formula; symmetry; case; theory; n-type zT_max at 900 K with κ_lat extrapolated from 300 K
thallium copper hafnium sulfide TlCuHfS3; P2_1/m, monoclinic; temperature: 300; derived from AMSET without the carriers' screening of phonons (r2SCAN's bands fitted to HSE06's, with spin-orbit coupling), and from the phonons' Boltzmann equation (r2SCAN); 0.92
wurtzite beryllium telluride; P6_3mc, hexagonal; temperature: 300; derived from AMSET without the carriers' screening of phonons (r2SCAN's bands fitted to HSE06's, with spin-orbit coupling), and from the phonons' Boltzmann equation (r2SCAN); 0.42
AgScTe2; C2/m; -; derived from AMSET without the carriers' screening of phonons (r2SCAN's bands fitted to HSE06's, with spin-orbit coupling), and from the phonons' Boltzmann equation (r2SCAN); 1.96
Sn2SeS; Pmc21; temperature: 300; derived from AMSET without the carriers' screening of phonons (r2SCAN's bands fitted to HSE06's, with spin-orbit coupling), and from the phonons' Boltzmann equation (r2SCAN+rVV10); 1.27
Te5S; C2, monoclinic; temperature: 300; derived from AMSET without the carriers' screening of phonons (r2SCAN's bands fitted to HSE06's, with spin-orbit coupling), and from the phonons' Boltzmann equation (r2SCAN+rVV10); 1.70
ordered W0.5Mo0.5Te2; P-6m2, hexagonal; temperature: 300; derived from AMSET without the carriers' screening of phonons (r2SCAN's bands fitted to HSE06's, with spin-orbit coupling), and from the phonons' Boltzmann equation (r2SCAN+rVV10); 0.8
Ga3Te2Se; Cmcm, orthorhombic; temperature: 300; derived from AMSET without the carriers' screening of phonons (r2SCAN's bands fitted to HSE06's, with spin-orbit coupling), and from the phonons' Boltzmann equation (r2SCAN+rVV10); 0.54
Cs2Zn3Se4; Ibam; temperature: 900, bands: hse06, carriers: electrons, doping: 19; derived from AMSET without the carriers' screening of phonons (r2SCAN's bands fitted to HSE06's, with spin-orbit coupling), and from the phonons' Boltzmann equation (r2SCAN); 0.47
barium cerium sulfide Ba2CeS4; Pbam, orthorhombic; -; derived from AMSET without the carriers' screening of phonons (r2SCAN's bands fitted to HSE06's, with spin-orbit coupling), and from the phonons' Boltzmann equation (r2SCAN+rVV10); 0.040
gold indium oxide Au3InO6; C2/m, monoclinic; -; derived from AMSET without the carriers' screening of phonons (r2SCAN's bands fitted to HSE06's, with spin-orbit coupling), and from the phonons' Boltzmann equation (r2SCAN); 0.57
strontium tin iodide Sr3SnI2; C2/m, monoclinic; temperature: 300; derived from AMSET without the carriers' screening of phonons (r2SCAN's bands fitted to HSE06's, with spin-orbit coupling), and from the phonons' Boltzmann equation (r2SCAN+rVV10); 2.26
sodium silver antimonide NaAgSb2; Pna2_1, orthorhombic; temperature: 300; derived from AMSET without the carriers' screening of phonons (r2SCAN's bands fitted to HSE06's, with spin-orbit coupling), and from the phonons' Boltzmann equation (r2SCAN); 3.33
rock-salt lanthanum phosphide; -; temperature: 900, bands: hse06, carriers: electrons, doping: 19; derived from AMSET without the carriers' screening of phonons (r2SCAN's bands fitted to HSE06's, with spin-orbit coupling), and from the phonons' Boltzmann equation (r2SCAN); 0.38
magnesium arsenide MgAs4; P4_12_12, tetragonal; temperature: 300; derived from AMSET without the carriers' screening of phonons (r2SCAN's bands fitted to HSE06's, with spin-orbit coupling), and from the phonons' Boltzmann equation (r2SCAN+rVV10); 1.52
barium gallium nitride Ba3GaN3; P6_3/m, hexagonal; temperature: 300; derived from AMSET without the carriers' screening of phonons (r2SCAN's bands fitted to HSE06's, with spin-orbit coupling), and from the phonons' Boltzmann equation (r2SCAN); 0.28
BiO2 (bismuth dioxide); C2/c, monoclinic; -; derived from AMSET without the carriers' screening of phonons (r2SCAN's bands fitted to HSE06's, with spin-orbit coupling), and from the phonons' Boltzmann equation (r2SCAN); 0.22
cesium bismuth vanadium oxide Cs2BiVO6; Pnma, orthorhombic; temperature: 300; derived from AMSET without the carriers' screening of phonons (r2SCAN's bands fitted to HSE06's, with spin-orbit coupling), and from the phonons' Boltzmann equation (r2SCAN); 0.36
Ga12HgCs4Sb6P4; I-43m, cubic; temperature: 900, bands: hse06, carriers: electrons, doping: 19; derived from AMSET without the carriers' screening of phonons (r2SCAN's bands fitted to HSE06's, with spin-orbit coupling), and from the phonons' Boltzmann equation (r2SCAN); 2.23
thallium scandium selenide TlScSe2; P6_3/mmc, hexagonal; temperature: 300; derived from AMSET without the carriers' screening of phonons (r2SCAN's bands fitted to HSE06's, with spin-orbit coupling), and from the phonons' Boltzmann equation (r2SCAN); 1.27
MgAg2GeTe4; I-4, tetragonal; temperature: 300; derived from AMSET without the carriers' screening of phonons (r2SCAN's bands fitted to HSE06's, with spin-orbit coupling), and from the phonons' Boltzmann equation (r2SCAN+rVV10); 2.32
WYBaKO6; F-43m, cubic; temperature: 300; derived from AMSET without the carriers' screening of phonons (r2SCAN's bands fitted to HSE06's, with spin-orbit coupling), and from the phonons' Boltzmann equation (r2SCAN); 0.56